{"compound": "the 180° domain wall on (21-30) in wurtzite BN", "system": "an IDB* with a kink every 2½ cells, whose step moves those kinks, at -4% biaxial strain across the polar axis", "method": "r²SCAN+rVV10", "mean B bond length inside a domain [Å]": 1.524, "mean bond length d_av of B in the domain-wall layer [Å]": 1.516, "B mean bond length (moving domain wall, transition state) [Å]": 1.512}